{"formula": "β-gallium(III) oxide", "sg": "C2/m, monoclinic", "case": "aluminum–calcium defect pair (Al_Ga–Ca_Ga), charge +1, spin 1, on the Ga site with 6 O at a mean 2.00 Å and the Ga site with 6 O at a mean 2.00 Å, about C1 symmetry, nucleus: Ca with 6 O at 2.12 to 2.31 Å, part of the defect, 2.31 Å from the atom with the most spin", "xc": "r2SCAN on HSE06 geometries", "remark": "the isotropic part lacks core polarization", "isotropic ⁴³Ca hyperfine coupling a [MHz]": 2.90, "axial ⁴³Ca hyperfine coupling b (A∥ = a + 2b) [MHz]": -0.19}
{"formula": "baddeleyite-type hafnia", "case": "calcium–nitrogen defect pair (Ca_Hf–N_O), charge +1, spin 1, on the O site with 3 Hf at a mean 2.08 Å, about C1 symmetry, nucleus: Ca with 6 O at 2.14 to 2.43 Å and 1 N at 2.37 Å, part of the defect, 2.37 Å from the atom with the most spin", "xc": "PBEsol on HSE06 geometries", "remark": "the isotropic part lacks core polarization", "isotropic ⁴³Ca hyperfine coupling a [MHz]": -0.26, "axial ⁴³Ca hyperfine coupling b (A∥ = a + 2b) [MHz]": -0.89}
{"formula": "wurtzite gallium nitride", "sg": "P6_3mc, hexagonal", "case": "boron–calcium defect pair (B_Ga–Ca_Ga), charge 0, spin 1/2, about Cs symmetry, nucleus: Ca with 4 N at 2.22 to 2.29 Å, part of the defect, 3.14 Å from the atom with the most spin", "xc": "HSE", "remark": "the isotropic part lacks core polarization", "isotropic ⁴³Ca hyperfine coupling a [MHz]": 0.10, "axial ⁴³Ca hyperfine coupling b (A∥ = a + 2b) [MHz]": -0.20}